Computed values

With r2SCAN+D3(BJ)-ATM, we obtain for Ba2RuInO6 [Fm-3m] (+1% biaxial strain in the (111) plane) (remark: not the ground state) a calculated band gap of 1.10 eV.
Calculations on KAgN2S6 [R3m] with SOGGA yield a volume per atom of 19.7 Å³ per atom.